{"compound": "BaTa₄O₈", "space_group": "P-6m2", "method": "r²SCAN", "remark": "the magnetic order is undecided", "largest local moment [Bohr magnetons]": 0.07, "μ_0M [T]": 0.04, "magnitude of the spin polarisation of the Fermi-level density of states [%]": 43}
{"compound": "Li₂PdPtBe₄", "space_group": "P4/mmm", "method": "r²SCAN", "cell volume per atom [Å^3/atom]": 10.7}
{"compound": "rock-salt scandium monoselenide", "space_group": "Fm-3m", "method": "linear response in r2SCAN", "electron-phonon coupling constant λ (r2SCAN)": 1.46}
{"compound": "ZnTi₃O₇", "space_group": "Cc", "method": "HSEsol", "ΔH_f [eV per atom]": -2.91}
{"compound": "Be₃SiAs₂Se₂", "space_group": "Pmc2₁", "method": "r2SCAN+rVV10", "cell volume per atom [Å^3/atom]": 18.0}
{"compound": "CuO (copper monoxide)", "space_group": "P6₂22", "method": "r2SCAN+U", "total magnetic moment per atom [μB per atom]": 0.00}
{"compound": "SmCuO3", "space_group": "Pnma", "method": "r2SCAN+U", "remark": "4f levels left out", "calculated smallest direct gap [eV]": 0.47, "calculated fundamental gap including spin–orbit effects [eV]": 0.45}
{"compound": "WMo2S6", "space_group": "Cmcm", "method": "HSE06+D3", "total magnetic moment per atom [μB per atom]": 0.00}
{"compound": "Cs3RbPb2Ge2", "space_group": "C2", "method": "r²SCAN", "mass density [g/cm³]": 4.79, "decomposition energy (negative if stable) [meV/atom]": 23, "energy of cohesion [eV per atom]": 2.35}
{"compound": "Cu3Nb2O8", "space_group": "P-1", "method": "derived from displacements and Berry phases for the dielectric response (r2SCAN+U)", "lowest IR-active phonon frequency [cm⁻¹]": 106}
{"compound": "GaAlGe2Si4Te2", "space_group": "R3m", "method": "HSE06", "calculated E_g [eV]": 1.31}
{"compound": "Sr2Nb2O7", "space_group": "Ima2", "method": "r²SCAN", "optical dielectric constant": 4.59, "lowest optical phonon frequency at Γ [cm⁻¹]": 52, "highest phonon frequency at Γ with the non-analytical term correction [cm⁻¹]": 869, "mean polar phonon frequency [cm⁻¹]": 92}
{"compound": "Zn5Ga9Ge5BN20", "space_group": "I-4", "method": "r²SCAN", "mass density [g/cm³]": 6.07, "decomposition energy (negative if stable) [meV/atom]": 55, "energy of cohesion [eV per atom]": 4.33}
{"compound": "Mg₄HfS₆", "space_group": "C2/m", "method": "HSE06", "calculated smallest direct gap [eV]": 3.15}
{"compound": "Ga2TeSe", "space_group": "R3m", "method": "r2SCAN, static, by perturbation theory", "static Kurtz–Perry effective NLO coefficient d_KP [pm/V]": 34.02, "maximum co-polarised NLO coefficient d in the static limit [pm/V]": 47.25}
{"compound": "Ti4C3", "space_group": "C2/m", "method": "r²SCAN", "bulk modulus K [GPa]": 198}
{"compound": "TiV2O7", "space_group": "Cc", "method": "r2SCAN+U+rVV10", "frequency of the lowest-lying optical mode [cm⁻¹]": -14, "highest phonon frequency at Γ with the non-analytical term correction [cm⁻¹]": 1056}
{"compound": "Ba₂MoO₅", "space_group": "I4cm", "method": "DD-RSH-CAM with spin-orbit coupling", "offset of the lowest direct gap above the band gap calculated with DD-RSH-CAM [eV]": 0.03}
{"compound": "BaAg₂SnTe₄", "space_group": "I222", "method": "r²SCAN", "mass density [g/cm³]": 5.86, "energy of cohesion [eV per atom]": 3.16, "density of states at the Fermi level [per eV per atom]": 0.021}
{"compound": "LaGdCuTiO₆", "space_group": "P2₁", "method": "a learned potential, harmonic, on a structure that the potential relaxed and DFT didn't", "minimum optical mode frequency at Γ from a machine-learning force field (MLFF, imaginary modes negative) [cm⁻¹]": 76, "ML-potential frequency of the top Gamma-point phonon excluding the LO shift [cm⁻¹]": 761, "phonon ω_min over cell-doubling q (ML potential, < 0 if imaginary) [cm⁻¹]": 58, "most negative phonon frequency (MLIP, 0 if no imaginary modes) [cm⁻¹]": 0, "maximum phonon frequency (machine-learning potential) [cm⁻¹]": 763, "⟨ω_ph⟩ (ML potential) [cm⁻¹]": 323}
{"compound": "CsAlO₂ (caesium aluminate)", "space_group": "Cmce", "method": "r²SCAN", "ΔH_f [eV per atom]": -2.75}
{"compound": "Na2CdSnS4", "space_group": "Pmn21", "method": "r2SCAN+rVV10", "total magnetic moment per atom [μB per atom]": 0.00}
{"compound": "LuCuZnAs2", "space_group": "Pnma", "method": "r²SCAN", "calculated E_g [eV]": 0.00}
{"compound": "ordered CsSn₂.₅Si₁.₅B₈N₈F₁₂", "space_group": "P1", "method": "HSE06", "ΔH_f [eV per atom]": -2.09}
{"compound": "O3-type NaVS₂", "method": "HSE06", "calculated smallest direct gap [eV]": 1.38}
{"compound": "InSnGeAs", "space_group": "R3m", "method": "HSE06", "calculated smallest direct gap [eV]": 0.16}
{"compound": "NiTeSe", "space_group": "Pnma", "method": "PBEsol", "cell volume per atom [Å^3/atom]": 19.3}
{"compound": "NbVN", "space_group": "P4/nmm", "method": "PBEsol", "mass density [g/cm³]": 7.66, "decomposition energy (negative if stable) [meV/atom]": 105, "density of states at the Fermi level [per eV per atom]": 0.47}
{"compound": "NbTeI (10-13)", "space_group": "P31m", "method": "r2SCAN+rVV10", "surface energy per unit area [J/m^2]": 0.35}
{"compound": "MnSnGeO₆", "space_group": "Pna2₁", "method": "r2SCAN+U", "bulk modulus K [GPa]": 228}
{"compound": "CsZnGaTe3", "space_group": "C2/c", "method": "r²SCAN", "ΔH_f [eV per atom]": -0.80}
{"compound": "Ca₂Be₃N₃F (100)", "space_group": "Cmce", "method": "r²SCAN", "surface energy per unit area [J/m^2]": 1.01}